First-principles data

We ran r²SCAN on K3LuV2O8 [P-3m1] and found that its electron effective mass mn* (density of states) is 2.9 m0, its effective density of states in the conduction band at 300 K is 1.3e+20 per cm³, its CB1–CB2 separation is 0.00 eV, its hole effective mass mh* is 4.5 m0, its valence-band density-of-states effective mass is 11 m0 and its effective density of states in the valence band at 300 K is 9.5e+20 per cm³.
We ran r²SCAN on BiMgPtO6 [P4_2nm] and found that its Bi-6s N(EF) per eV per Bi atom is 0.003, its Bi-6p N(EF) per eV per Bi atom is 0.019, its Pt-5d N(EF) per eV per Pt atom is 0.59 and its O-2p N(EF) per eV per O atom is 0.18.
When YSc4S5 [Immm] is calculated with r²SCAN, the spectral reflectance R(λ) at 450 nm is 25 %, the spectral reflectance R(λ) at 550 nm is 65 %, the spectral reflectance R(λ) at 633 nm is 80 % and the spectral reflectance R(λ) at 650 nm is 82 %.
When Ti2RhIrAs2 [Pm] is calculated with r²SCAN, the electron effective mass mn* (density of states) is 1.4 m0, the effective density of states in the conduction band at 300 K is 4e+19 per cm³, the CB1–CB2 separation is 0.00 eV, the hole effective mass mh* is 0.80 m0, the valence-band density-of-states effective mass is 2.5 m0 and the effective density of states in the valence band at 300 K is 1e+20 per cm³.
When KCuZrTeSe2 [Cmcm] is calculated with HSE, the calculated smallest direct gap is 0.43 eV, the calculated fundamental gap including spin–orbit effects is 0.33 eV and the calculated minimum direct band gap with spin-orbit coupling is 0.33 eV.
When Ba2Mg3AgSn4 [P-4m2] is calculated with r²SCAN, the 5p-projected electron count per Ba site in the occupied bands is 6.0, the barium 5p band centre (filled states only, Fermi level at zero) is -13.77 eV, the 4d-projected electron count per Ag site in the occupied bands is 9.8, the silver 4d band centre (filled states only, Fermi level at zero) is -4.51 eV, the 5s-projected electron count per Sn site in the occupied bands is 1.7 and the tin 5s band centre (filled states only, Fermi level at zero) is -7.08 eV.
We ran r²SCAN on CoNi6Sn [P-6m2] and found that its Vzz(Co) is -1.25 ×10²¹ V/m², its EFG asymmetry (Co) is 0.00, its magnitude of CQ(Co) is 12.7 MHz, its highest nuclear quadrupole resonance frequency of cobalt is 2.72 MHz, its Vzz(Sn) is 1.50 ×10²¹ V/m² and its EFG asymmetry (Sn) is 0.00.
We ran r²SCAN on Y3Rh2Ga4 [C2/m] and found that its K0 is 92 GPa.